First-principles data

At the PBEsol level, CoPdNi2Si4 [Pm] (biaxially strained by -1.5% in the (001) plane) shows a density of states within about 0.2 eV of the Fermi level of 0.260 states/eV per atom, an energy relative to the unstrained cell of 5.826 meV/atom and a mean in-plane stress, positive in tension of -4.896 GPa.

At the r2SCAN level, La4Ag2PbGa [R-3m] shows a density of states within about 0.2 eV of the Fermi level of 0.991 states/eV per atom.

At the PBEsol level, Fe2PtB2 [P4/mbm] shows a density of states within about 0.2 eV of the Fermi level of 0.712 states/eV per atom, a spin polarisation near the Fermi level of -24.34 %, a largest spin moment on one atom of 1.893 μB, an orbital moment of the most magnetic element of 0.026 μB, a shear modulus (Hill average) of 97.21 GPa and a Young's modulus (Hill average) of 259.5 GPa.

At the HSE06 level, TaPt2Se3Te3 [P3m1] shows a density of states within about 0.2 eV of the Fermi level of 0.302 states/eV per atom.